At the r²SCAN level, Pd6AgAu3Sn2 in Cm shows a volume per atom of 17 Å3/atom.